Calculated properties

crystal	case	theory	remark	mean cation Bader charge q_Bader in cation plane 7 [e]	mean cation Bader charge q_Bader in cation plane 8 [e]
a shorted capacitor of polar (Pca21) Hf0.5Zr0.5O2 (001) between Ti-ended TiN(111) electrodes	8 cation planes thick, ordered alloy, rock-salt TiN strained to fit the film, abrupt single-domain model, polarization counted from cubic fluorite, with V in place of all the outermost cations and 1/2 O added for each outermost cation at its top interface, polarized away from the top interface, planes counted from the interface that the polarization points away from	r2SCAN+rVV10	not checked against measurements; some inner layers became distorted	2.55	2.01
w-Al0.67Sc0.33N(0001) capacitor (Pt(111) electrodes, shorted, V = 0)	8 cation planes thick, ordered alloy with zigzag chains of the rarer cation, fcc Pt strained to fit the film, abrupt single-domain model, with Ti in place of the metal of the electrode's first plane at its top interface, polarized away from the top interface, planes counted from the interface that the polarization points away from	r2SCAN+rVV10	not checked against measurements; an electrode reconstructed	2.23	2.18